Computed values

Fe2 cluster adsorbed on monolayer MoSe2 (lowest-lying isomer found, unreacted with the support) was studied in HSE06+D3(BJ)//r2SCAN+rVV10 (remark: the same calculation in r2SCAN+rVV10 missed its lab check; rests on an intact structure that is metastable against reacting with the surface), where its binding energy per atom against isolated adatoms (positive if bound) equals 0.32 eV, its energy to detach one atom as an isolated adatom equals 0.64 eV and its binding energy per atom against free atoms (positive if bound) equals 1.20 eV.